DFT results

orthorhombic Sc2Cu2Si3 (Cmcm, orthorhombic)
functional: r²SCAN
ε2 at 3 eV excluding the intraband (Drude) term: 16
ε2 at 5 eV excluding the intraband (Drude) term: 10

LaIrZnAl (R3m)
functional: r²SCAN
ε2 at 3 eV excluding the intraband (Drude) term: 11
ε2 at 5 eV excluding the intraband (Drude) term: 8.5

orthorhombic Pt2Cu5Ga (Pbam, orthorhombic)
functional: r²SCAN
ε2 at 3 eV excluding the intraband (Drude) term: 9.8
ε2 at 5 eV excluding the intraband (Drude) term: 5.5

tetragonal IrZn8 (I4/mmm, tetragonal)
functional: r²SCAN
ε2 at 3 eV excluding the intraband (Drude) term: 15
ε2 at 5 eV excluding the intraband (Drude) term: 5.8

cubic La4O (Pm-3m, cubic)
functional: r²SCAN+rVV10
ε2 at 3 eV excluding the intraband (Drude) term: 6.0
ε2 at 5 eV excluding the intraband (Drude) term: 2.9

orthorhombic Ca2Zn3Si (Fmmm, orthorhombic)
functional: r²SCAN
ε2 at 0.5 eV excluding the intraband (Drude) term: 39
ε2 at 0.75 eV excluding the intraband (Drude) term: 47
ε2 at 1 eV excluding the intraband (Drude) term: 34
ε2 at 1.25 eV excluding the intraband (Drude) term: 28
ε2 at 1.5 eV excluding the intraband (Drude) term: 24
ε2 at 2 eV excluding the intraband (Drude) term: 17

orthorhombic KLa4Te5 (Immm, orthorhombic)
functional: r²SCAN+rVV10
ε2 at 3 eV excluding the intraband (Drude) term: 2.7
ε2 at 5 eV excluding the intraband (Drude) term: 8.3

orthorhombic V2Ru3Pd3 (Pmmm, orthorhombic)
functional: r²SCAN
ε2 at 0.5 eV excluding the intraband (Drude) term: 75
ε2 at 0.75 eV excluding the intraband (Drude) term: 81
ε2 at 1 eV excluding the intraband (Drude) term: 81
ε2 at 1.25 eV excluding the intraband (Drude) term: 73
ε2 at 1.5 eV excluding the intraband (Drude) term: 63
ε2 at 2 eV excluding the intraband (Drude) term: 51

hexagonal Sr2Ag7Al12 (P-6, hexagonal)
functional: r²SCAN
ε2 at 3 eV excluding the intraband (Drude) term: 14
ε2 at 5 eV excluding the intraband (Drude) term: 3.2

tetragonal Ag12Zn3Ga (P4/mmm, tetragonal)
functional: r²SCAN
ε2 at 3 eV excluding the intraband (Drude) term: 2.5
ε2 at 5 eV excluding the intraband (Drude) term: 3.9

orthorhombic Zr4Rh3Cu (Pmmm, orthorhombic)
functional: r²SCAN
ε2 at 3 eV excluding the intraband (Drude) term: 9.3
ε2 at 5 eV excluding the intraband (Drude) term: 12

tetragonal Ca2Rh3ZnGe4 (P-4m2, tetragonal)
functional: r²SCAN
ε2 at 3 eV excluding the intraband (Drude) term: 6.6
ε2 at 5 eV excluding the intraband (Drude) term: 6.7